Simulation summary

When an adlayer of CH on Rh(211) (1.07 nm² cell) is calculated with rev-vdW-DF2, the average formation energy per adsorbate with respect to CH4 and H2 gases, 13.1 adsorbates/nm² is 1.18 eV, the average formation energy per adsorbate with respect to CH4 and H2 gases, 15.0 adsorbates/nm² is 1.38 eV, the average formation energy per adsorbate with respect to CH4 and H2 gases, 15.9 adsorbates/nm² is 1.47 eV and the average formation energy per adsorbate with respect to CH4 and H2 gases, 16.9 adsorbates/nm² is 1.57 eV.
We ran DD-PBE0 on HSE06 geometries on the Si(Ga)-V(Ga) complex in alpha-gallium(III) nitride (charge -1, spin 1/2, about C1 symmetry, nucleus: Ga with 4 N at 1.92 to 1.96 Å, 1.92 Å from the atom with the most spin, the higher in isotropic coupling's size of 2 such) (remark: the isotropic part lacks core polarization) and found that its gallium-69 contact hyperfine constant is -97.1 MHz and its ⁶⁹Ga anisotropic hyperfine parameter b (A∥ = a + 2b) is 0.97 MHz.
We ran r²SCAN with semicore states on an O atom (bonded to 1 In, 1 Ga and 1 Zn at 1.79 to 2.07 Å) in amorphous InGaZnO4 (cooled at 270 K/ps) (defect-free, quenched sample 4) (remark: such values missed their lab check; a learned potential made the glass) and found that its NQCC C_Q for ¹⁷O is 5.86 MHz.
When wurtzite AlN with Sc on 33.3% of the cation sites, with the dopants filling whole columns along c (stress-free, Al32Sc16N48 cell) is calculated with r²SCAN+rVV10, the Q_Bader(Al), mean is 2.49 e, the Q_Bader(Sc), mean is 1.89 e and the Q_Bader(N), mean is -2.29 e.